Computed values

Task: estimate the r2SCAN meta-GGA result for ordered Mg2In0.5Ga0.5BiN4 (space group Pm, no. 6).
Answer: mean distance d_avg of the 4 nearest atoms from the Bi site 2.128 Å

Q: What does r2SCAN meta-GGA give for BiCd2MgClI2 (space group Pm, no. 6)?
A: The mean distance d_avg of the 4 nearest atoms from the Bi site is 2.787 Å.

Q: What does r2SCAN meta-GGA give for In2GaP2Bi (space group Cm, no. 8)?
A: The mean distance d_avg of the 4 nearest atoms from the Bi site is 2.820 Å.

Task: estimate the r2SCAN meta-GGA result for BiHgZn2I3 (space group Pm, no. 6).
Answer: mean distance d_avg of the 4 nearest atoms from the Bi site 2.706 Å